Simulation summary

According to r2SCAN + Landauer transport, F at the Σ5 (310)[001] symmetric tilt grain boundary of Rh (fcc) (interstitially segregated, 1.09 solute atoms per square nanometre) (remark: this method missed its lab check on pure metals' clean boundaries; may not be converged) has an added area-specific resistance vs. the undoped boundary of -0.027 fΩ m², an AR of 0.498 fΩ m², a R̄ of 54.1 % and a G/A (Landauer) of 1.086 ×10¹⁵ S/m². At the HSE06 on r2SCAN+rVV10 geometries level, wurtzite-structure Al₀.₇₅Sc₀.₂₅N with 4.17% of its cation sites occupied by Lu (zero stress, single Al₃₄Sc₁₂Lu₂N₄₈ SQS, lowest-energy unconstrained switching path found, 48 f.u. reversed) (remark: not checked against measurements) shows a polarisation switching barrier of 67.7 meV per formula unit.